Simulation summary

r2SCAN+rVV10 run on ZrMgSe3 in P21/m finished: formation energy = -1.52 eV per atom
r2SCAN run on FeWMg2 in Cmcm finished: formation energy = 0.34 eV per atom